[r2SCAN+rVV10] monoclinic Y₆SnGe₂Te₃ (C2/m): mean imaginary dielectric constant ε₂ due to interband transitions at wavelengths of 800 to 2500 nm = 12
[DFT (r2SCAN)] TaNb14Ge (P4/mmm): mean imaginary dielectric constant ε₂ due to interband transitions at wavelengths of 800 to 2500 nm = 51